Computed values

Compound  Symmetry  System  Theory  Remark  H–host binding energy for a single guest atom [eV]  Relaxation volume of one H interstitial [Å^3]
Fe2MnGe  P2_1/m, #11  H interstitial (H_i)  r²SCAN  in a cell of 16 atoms  -0.17  0.0